When D019 Al₃Y (P6₃/mmc, no. 194) ((10-11) top surface, current in that plane and perpendicular to [-12-10], single crystal with fully diffuse surfaces) is calculated with r2SCAN + a Boltzmann size-effect model (remark: not checked against measurements; its bulk resistivity comes from a calculation that missed its lab check), the thin-film resistivity at 295 K (5 nm thick) is 39.8 μΩ cm, the thin-film resistivity at 295 K (10 nm thick) is 29.1 μΩ cm and the thin-film resistivity at 295 K (20 nm thick) is 23.1 μΩ cm.

When L10 NiZn ((100) top surface, current along [010], single crystal with fully diffuse surfaces) is calculated with r2SCAN + a Boltzmann size-effect model (remark: not checked against measurements; its bulk resistivity comes from a calculation that missed its lab check), the thin-film resistivity at 295 K (5 nm thick) is 23.4 μΩ cm, the thin-film resistivity at 295 K (10 nm thick) is 14.5 μΩ cm and the thin-film resistivity at 295 K (20 nm thick) is 9.66 μΩ cm.